SrBe13 (Fm-3c): theory against experiment

Density: calculated: DFT (r2SCAN) 2.41 g/cm³ | measured: 2.378 g/cm³ (X-ray density)